Calculated properties

Al2Ti5C3 MAX phase, (0001) surface | the study of a molecule's splitting in DFT (RPBE, on a path from the gas that only a learned potential relaxed) (remark: on the Ti side of (0001)) | activation barrier Ea for dissociating gaseous H2O on the surface, calculated with the RPBE functional: 0.00 eV
orthorhombic Cu8Si (space group No. 63) | DFT (r2SCAN) | average volume per atom: 11.5 Å³/atom
triclinic Co13Fe2 (space group No. 2) | DFT (r2SCAN) | magnetic moment: 1.95 μB/atom
orthorhombic Zn3Y2 (space group No. 65), (041) surface, slab: large | DFT (r2SCAN) | r2SCAN-calculated hydrogen adsorption energy ΔE_H: -0.81 eV